Simulation summary

| compound | space group | system | theory | remark | compression modulus [GPa] | measured |
|---|---|---|---|---|---|---|
| Rb2NaAuO (rubidium sodium gold oxide) | P4/mmm, tetragonal | - | DFT-PBEsol | - | 22 | - |
| TaNb5C3N3 | P31m | 1 + 1 superlattice | SevenNet-0 (machine-learned potential) | - | 287 | - |
| GaAs (gallium arsenide) | - | - | PET-MAD-S 1.6 (machine-learned potential) | - | 63 | bulk modulus = 77 GPa (zincblende) |
| Ga2SbAs | P-4m2 | 3 + 3 superlattice | DFT-PBE | doubtful: the k-mesh, or the interpolation on it, may be too coarse | 52 | - |
| Ag2Li4BiSb (silver lithium bismuth antimonide) | P4/mmm, tetragonal | (1,1) superlattice | PET-MAD-S 1.6 (machine-learned potential) | - | 38 | - |
| Mg3Sb2P4 | P-43m, cubic | - | PET-OMAD-S (machine-learned potential) | - | 53 | - |
| intermetallic MnFeCoNi | Pmmm, orthorhombic | (2,2) superlattice | PET-OMat-S (machine-learned potential) | - | 152 | - |
| ordered Si0.5Ge0.5 | I-4m2, tetragonal | (3,3) superlattice | GFN1-xTB (tight binding) | - | 78 | - |
| ordered ZrTa0.5Nb0.5N2 | P2_1/m, monoclinic | (2,2) superlattice | PET-OMAD-S (machine-learned potential) | - | 266 | - |
| ordered Mg0.5Cd0.5GeAs2 | I-4, tetragonal | (1,1) superlattice | MACE-MPA-0 (machine-learned potential) | - | 55 | - |
| TiSnO4 (titanium tin oxide) | P-42_1m, tetragonal | (2,2) superlattice | DFT-PBE | - | 190 | - |
| ordered Zn0.5Cd0.5CO3 | R32, rhombohedral | (2,2) superlattice | MACE-MPA-0 (machine-learned potential) | - | 103 | - |
| ordered ScTa0.5Nb0.5RuFe | P4mm, tetragonal | (1,1) superlattice | SevenNet-l3i5 (machine-learned potential) | - | 142 | - |
| SnGeSi2O8 | Pm | 1 + 1 superlattice | MACE-MPA-0+D3(BJ) (machine-learned potential) | - | 240 | - |
| intermetallic Co2NiCu | P2/m, monoclinic | - | EAM (force field) | - | 167 | - |
| TaVCN | P3m1, trigonal | - | MACE-MPA-0 (machine-learned potential) | - | 279 | - |
| Mg2ZnCdHg2Te6 | Pmm2 | 1 + 1 superlattice | PET-OMAD-S (machine-learned potential) | - | 40 | - |
| AlAs (aluminum arsenide) | - | - | DFT-PBE | - | 67 | bulk modulus = 77.2 GPa |
| TaNbTiCN2 | Pm, monoclinic | (1,1) superlattice | PET-OMAD-S (machine-learned potential) | - | 254 | - |
| 2H-WSe2 | P63/mmc | - | GFN1-xTB (tight binding) | - | 55 | bulk modulus = 72 GPa |
| Ti2AlSb (titanium aluminum antimonide) | Pmmm, orthorhombic | - | PET-OMat-S (machine-learned potential) | - | 104 | - |
| CdHgSSe | P222 | 2 + 2 superlattice | Stillinger-Weber (force field) | - | 58 | - |
| TiMo2RuCN | Pmm2, orthorhombic | (2,2) superlattice | PET-OMAD-S (machine-learned potential) | - | 245 | - |
| Sc2In2AlGaN6 | Cm, monoclinic | (1,1) superlattice | PET-OMat-S (machine-learned potential) | - | 142 | - |